DFT results

Ba2Pd6InAl (C2/m, #12); r2SCAN meta-GGA; Drude plasma frequency: 3.23 eV; RMS Fermi velocity: 5.61 ×10⁵ m/s; ρ0λ product: 27.6 ×10⁻¹⁶ Ω m²; lowest plasma frequency ωp: 2.95 eV; highest plasma frequency ωp in any direction: 3.42 eV; ρλ along the most favorable axis: 24.4 ×10⁻¹⁶ Ω m²
PdInBi (F-43m); r2SCAN meta-GGA; Drude plasma frequency: 6.07 eV; RMS Fermi velocity: 9.84 ×10⁵ m/s; ρ0λ product: 13.4 ×10⁻¹⁶ Ω m²
HfNb (Imma); r2SCAN meta-GGA; Drude plasma frequency: 4.71 eV; RMS Fermi velocity: 3.54 ×10⁵ m/s; ρ0λ product: 8.38 ×10⁻¹⁶ Ω m²; lowest plasma frequency ωp: 3.99 eV; highest plasma frequency ωp in any direction: 5.44 eV; ρλ along the most favorable axis: 6.27 ×10⁻¹⁶ Ω m²
ScRu4Sn3 (I4/mmm, #139); r2SCAN meta-GGA; Drude plasma frequency: 4.08 eV; RMS Fermi velocity: 7.46 ×10⁵ m/s; ρ0λ product: 22.3 ×10⁻¹⁶ Ω m²; lowest plasma frequency ωp: 3.62 eV; highest plasma frequency ωp in any direction: 4.29 eV; ρλ along the most favorable axis: 20.2 ×10⁻¹⁶ Ω m²